DFT results

Within DFT-HSE06, single Se vacancy in a freestanding 2H-WSe2 monolayer (remark: such sites, shapes and spins missed their lab check) is found to have a net spin magnetic moment (q = 0) of 0.0 μB and a net spin magnetic moment (q = -1) of 1 μB.
Within ωB97M-V/SMD//B3LYP-D4, the fourth transition state in the aqueous cleavage of the Si-N bond of Si(NHSiH3)(NH2)2-NHSiH3 (a cluster model of silicon nitride) by HF (3 further explicit waters, etchant at 1 mol/L, associative path; at this point: Si-N breaks) is found to have a Wiberg bond index of the Si–N bond to the leaving group of 0.15, an intrinsic atomic orbital (IAO) charge on the Si center of 1.82 e and a leaving-nitrogen IAO charge of -1.00 e.
gaseous AlMeI2 (name: diiodo(methyl)aluminium) was studied in PBE0-D3(BJ)//ωB97X-D3(BJ), where its IP_vert equals 9.20 eV and its AIE equals 8.96 eV.
An O atom (bonded to 3 Zn; 2.72 Å from the defect) at interstitial H (charge +1; as a hydroxyl; nearest metals Zn at 2.3 Å, In at 2.7 Å, Zn at 2.7 Å, Zn at 2.8 Å and In at 2.8 Å) in non-crystalline In-Zn oxide of metal composition In:Zn = 1:3 was studied in DFT-r2SCAN (remark: such values missed their lab check; a learned potential made the glass), where its ¹⁷O NMR quadrupolar coupling parameter C_Q equals 4.07 MHz and its electric-field-gradient (EFG) asymmetry η equals 0.79.
Within DFT-r2SCAN, monoclinic (P21/c) Hf0.75Zr0.25O2 with La on 6.25% of the cation sites and compensating vacancies on 1.56% of the O sites (stress-free, one quasi-random Hf23Zr7La2O63 cell) (remark: not checked against measurements) is found to have a one third of the trace of the optical dielectric tensor of 4.61.
Within rev-vdW-DF2, Zn3N2 [No. 206] is found to have a maximum phonon frequency without non-analytical term correction (NAC) of 575 cm^-1, a zero-point vibrational energy of 0.049 eV/atom and a vibrational entropy S_vib(298 K), per mol f.u. of 134.3 J/(mol K).
Within PBE0-D3(BJ)//ωB97X-D3(BJ), the gas-phase dissociative electron attachment e⁻ + In(hfac) → In + hfac⁻ (hfac: hexafluoroacetylacetonato) (remark: not checked against measurements) is found to have a thermochemical threshold at 0 K of 0.21 eV.
A Ga atom (bonded to 4 O; to 5 O without the defect; 2.42 Å from the defect) at an O vacancy holding one H (charge -1; as H on metal; the missing O was bonded to 3 Ga and 1 Zn; nearest metals Ga at 2.0 Å, Ga at 2.2 Å, Ga at 2.4 Å, Zn at 2.4 Å and Ga at 3.0 Å) in amorphous In-Ga-Zn oxide (In:Ga:Zn = 1:3:2) was studied in LAK on r2SCAN geometries (remark: such values missed their lab check; a learned potential made the glass; it may ionize in a larger cell; metals trap two of the electrons, and in HSE06 such forms are almost never as stable as charge +1; includes a lasting rearrangement of the glass), where its quadrupole interaction constant C_Q of the ⁷¹Ga nucleus equals -20.3 MHz.
the aqueous cleavage of the Ge-N bond of Ge(OH)3-NHGe(OH)3 (a cluster model of the oxidised surface of a nitride of Ge) by HCl (3 further explicit waters, etchant at 1 mol/L, its parts already together, associative path) was studied in ωB97M-V/SMD//B3LYP-D4 (remark: this method missed its lab check), where its Gibbs free energy of the reactant complex relative to the separated reactants at 25 °C equals -9.9 kJ/mol, its relative Gibbs energy of TS1 (Ge-Cl formation, 25 °C, separated reactants taken as zero) equals 2.8 kJ/mol, its ΔG of the adduct intermediate with respect to the separate reactants at 25 °C equals -20.2 kJ/mol, its Gibbs free energy of TS2 (Ge–N bond cleavage) relative to the separated reactants at 25 °C equals 5.1 kJ/mol and its relative free energy of the product complex (PC) at 25 °C, with the sum of the isolated reactants set to zero equals -13.9 kJ/mol.
Within r2SCAN on r2SCAN+rVV10 geometries, a C atom (in C3H6O; bonded to 3 H and C; C-C 1.51 Å) of reacted acetone (inserted into a surface Si-O bond) on amorphous SiO2 with 4.1 F per nm² (coverage 0.69 per nm²) (remark: one small patch, and a learned potential made the glass; the surface is metastable, as it has a lower form; other products may be lower) is found to have a ground-state Bader charge of C of 0.04 e, a q_Bader(C) with the core hole (hole charge included) of -1.11 e and an increase in the adsorbate's Bader electron population with the core hole (an overestimate of the charge transfer) of 0.15.
the elementary step Ta(NH)Br2* → Ta(HBr)NBr* on the N termination of ε-TaN(10-11) was studied in harmonic transition-state theory on r2SCAN+rVV10//rev-vdW-DF2 (remark: the same calculation in rev-vdW-DF2 missed its lab check on barriers; only an estimate, as no saddle converged), where its 200 °C forward rate constant, log10(k/s⁻¹) equals -13.8, its 300 °C forward rate constant, log10(k/s⁻¹) equals -8.9, its 400 °C forward rate constant, log10(k/s⁻¹) equals -5.5 and its common logarithm of the rate constant of the back reaction in s⁻¹ at 300 °C equals 10.7.
LiPt [No. 187] was studied in RPBE + Boltzmann transport (remark: the same calculation in r2SCAN missed its lab check), where its a-axis phonon-limited resistivity at 673 K equals 8.27 μΩ·cm, its electrical resistivity due to phonon scattering at 673 K, current along c equals 27.5 μΩ·cm and its orientationally averaged phonon-limited resistivity at 673 K equals 10.8 μΩ·cm.
The reaction Ge (second layer) + Si (top layer) → Ge (top layer) + Si (second layer) (direct exchange between the top two layers; the two bonded atoms swap places directly, with no adatom or vacancy to help) on chlorine-passivated silicon (001) 2×1 surface at +1.5% strain parallel to the surface (slab model with a 2.44 nm² lateral cell) was studied in HSE06-D3(BJ)//r2SCAN+rVV10 (remark: not checked against measurements), where its reaction barrier equals 3.45 eV and its ΔE‡_rev equals 3.12 eV.
Within transition-state theory on r2SCAN+rVV10, the reaction Si-CH3 + H2 → Si-H + CH4 of one molecule with one Si-CH3 bond in non-crystalline SiCN hydrogenated to 39 at.% H (cell formula Si36N22C28H54) (one bond chosen for product stability, 1.85 Å long, coordination 2 N + 2 C at the attacked Si and 3 H + 1 Si at the leaving C, angles to the bond at that C 108°, 110°, 114°) (remark: not checked against measurements; the glass is a bond-switching model; other bonds change too; no tunnelling or back reaction) is found to have a log10 of the pre-exponential factor in s⁻¹ at 900 °C, including the zero-point contribution of 10.2.
an isolated pair of neutral F atoms (lowest electronic state found) was studied in scalar-relativistic r2SCAN, where its ε_HOMO(R = 0.07 Å) equals -9.78 eV, its ε_HOMO(R = 0.1 Å) equals -9.44 eV, its ε_HOMO(R = 0.125 Å) equals -9.33 eV, its ε_HOMO(R = 0.15 Å) equals -9.26 eV, its ε_HOMO(R = 0.2 Å) equals -7.55 eV and its ε_HOMO(R = 0.25 Å) equals -5.73 eV.
Within optB88-vdW//r2SCAN+rVV10, the reaction SiMe2(tBu)(NMe2) → SiMe2(tBu)* + NMe2* (SiMe2(tBu)(NMe2) = (tert-butyl)(dimethylamino)dimethylsilane) on amorphous Al2O3 surface with an OH density of 7.2 nm⁻² (1.11 nm² of surface per supercell) (remark: not checked against measurements; one patch of a glass that a learned potential made; other bonds change too; the slab has a lower form) is found to have a ΔE, separated reactants → adsorbed products of -1.06 eV.